First-principles data

Compound, Symmetry, Case, Method, Computed largest E_g near the Fermi energy [eV], Computed E_LUMO − E_HOMO [eV]
Rb₂Sb₂SSe₃, P1, "substitutional Cs impurity at the Rb site (Cs_Rb) (next to 1 S and 5 Se), 1 in 8", HSE, 2.245, 2.245